Crystal; Symmetry; System; Functional; Remark; Formation energy [eV/atom]; expt.
Ge1 Si1 Ti2; C2/m, #12; -; PBE; -; -0.49; -
lithium niobate-type ZnGeO3; -; -; PBE; doubtful: it includes the strain energy of another functional's geometry; -1.45; -
Cl1 Cr1 O1; Pmmn, #59; sheet, 1 ML; rev-vdW-DF2; -; -1.69; -
Hg4ZnSe5; R3m; -; RPBE; doubtful: it includes the strain energy of another functional's geometry; -0.36; -
Se6 Sn2 Ti1; C2/m, #12; sheet, 1 ML; LDA; doubtful: it includes the strain energy of another functional's geometry; -0.50; -
TaNbC2; P-6m2; -; PET-OMat-S (machine-learned potential); -; -0.50; -
Ba1 Cl1 Na1 O6 Sr1; F-43m, #216; -; MACE-MPA-0 (machine-learned potential); -; -1.16; -
Ga2 Se1 Te1; R3m, #160; sheet, 1 ML; r2SCAN; doubtful: it includes the strain energy of another functional's geometry; -0.53; -
Ge2 O6 Sn1; C2, #5; -; PBEsol; -; -1.55; -
H4 K1 Na1 Pd1; I-4m2, #119; -; PBE; doubtful: it includes the strain energy of another functional's geometry; -0.24; -
S1 Sb8 Se1 Te10; P-1, #2; -; PBE+D3(BJ); -; -0.15; -
Hf1 S8 Zr3; C222, #21; -; LDA; -; -1.61; -
BiSbTe3; P2/m; -; PBE+D3; -; -0.19; -
TiS2; P-3m1; sheet, 1 layer; LDA; doubtful: it includes the strain energy of another functional's geometry; -1.41; -
Ga2In6SbAs7; Amm2; -; PBEsol; -; -0.19; -
Lu6 Nb1 O14 Ta1; C2/m, #12; -; RPBE; doubtful: it includes the strain energy of another functional's geometry; -3.17; -
VO2(B); -; -; PBE; -; -2.37; VO2 (monoclinic, P21/c): formation enthalpy -718 kJ/mol (298 K)
Ru2 Ta1 V1; P4/mmm, #123; -; WC; doubtful: it includes the strain energy of another functional's geometry; -0.27; -
C5 Ge3 Pb2 Si4 Sn2; Pm, #6; -; MACE-MPA-0 (machine-learned potential); -; 0.52; -
Ga1 In1 S3; R-3, #148; -; r2SCAN; doubtful: it includes the strain energy of another functional's geometry; -0.70; -
Na2 Nb1 S6 Ta1; R3, #146; -; PBE; -; -0.91; -
Li16Nb2P8O; R-3; -; PBEsol; -; -0.82; -
In6Te2Se3S; Cm; sheet, 1 layer; r²SCAN+D3(BJ); -; -0.54; -
SrCaSn2O6; I-42m; -; SCAN; doubtful: it includes the strain energy of another functional's geometry; -2.52; -